Calculations on AgAu (P3m1, trigonal) with BLYP yield a density of states N(E) averaged over approximately EF ± 0.2 eV of 0.282 states/eV per atom.

Calculations on Hf2Al (I4/mcm, tetragonal) (on the lattice of Hf2Ni) with DFT (PBEsol) yield a (ρλ)_c of 8.381 10⁻¹⁶ Ω m².